DFT results

Ti2ZnN (P63/mmc), (10-11) surface, ending in N over Zn and, on the other side, ending in Zn over Ti | r2SCAN | mean surface excess energy per unit area 1.99 J m⁻² | average isotropic surface stress (positive = tensile) 0.4 N/m
Mg(NO3)3 (Cc), (20-1) surface, ending in O over O and N and, on the other side, ending in O over Mg, O and N | r2SCAN | mean surface excess energy per unit area 0.079 J m⁻² | average isotropic surface stress (positive = tensile) -0.1 N/m
CaHfIn₂O₆ (R3, no. 146), (101̄4) surface, O termination above 2 O and, on the other side, O termination above O and O | r2SCAN | mean surface excess energy per unit area 1.24 J m⁻² | filled surface-state level above Ev 0.90 eV | average isotropic surface stress (positive = tensile) 1.1 N/m
B₂Mo₂Ta (P4/mbm, no. 127), (110) surface, Mo termination above 2 Ta and, on the other side, B termination above Mo₂B₂ | r2SCAN | mean surface excess energy per unit area 3.09 J m⁻² | average isotropic surface stress (positive = tensile) 4.5 N/m
AuBi₂Pd (P3̄m1, no. 164), (0001) surface, Bi termination above Pd and, on the other side, Au termination above Bi | r2SCAN | mean surface excess energy per unit area 0.82 J m⁻² | average isotropic surface stress (positive = tensile) 0.9 N/m
B₂Ir₅Mg₂Si (P4/mbm, no. 127), (210) surface, 2 Ir termination above 2 B and, on the other side, Mg termination above Mg₂Ir₃Si | r2SCAN | mean surface excess energy per unit area 2.34 J m⁻² | average isotropic surface stress (positive = tensile) 1.3 N/m
Ti2ZnB2 (Cmmm), (110) surface, ending in Zn over B and, on the other side, ending in B over Ti | r2SCAN | mean surface excess energy per unit area 3.08 J m⁻² | average isotropic surface stress (positive = tensile) 2.5 N/m
ordered GeTe₀.₈Se₀.₂ (I4/mmm, no. 139), (1110) surface, Ge₄.₅Te₄Se (out of Ge₅Te₄Se) termination above Ge₅Te₄Se and, on the other side, 0.5 Ge (out of Ge₅Te₄Se) termination above Ge₅Te₄Se | r²SCAN+rVV10 | mean surface excess energy per unit area 0.47 J m⁻² | average isotropic surface stress (positive = tensile) 0.1 N/m
W2FeB2 (P4/mbm), (110) surface, ending in half a plane of B over W and, on the other side, ending in half a plane of B over W2B2 | r2SCAN | mean surface excess energy per unit area 3.50 J m⁻² | average isotropic surface stress (positive = tensile) 3.4 N/m
B₂CS (I4̄2d, no. 122), (101) surface, a half layer of S termination above B | r2SCAN | mean surface excess energy per unit area 1.93 J m⁻² | average isotropic surface stress (positive = tensile) 1.7 N/m
BCoFe (Fmmm, no. 69), (001) surface, Co termination above 2 B and, on the other side, 2 Fe termination above Co | r2SCAN | mean surface excess energy per unit area 3.16 J m⁻² | average isotropic surface stress (positive = tensile) 2.4 N/m
InPd₂Sr₅ (I4/mcm, no. 140), (110) surface, Sr₄Pd₂ termination above Pd and, on the other side, Pd termination above 2 Sr | r2SCAN | mean surface excess energy per unit area 0.68 J m⁻² | average isotropic surface stress (positive = tensile) 0.1 N/m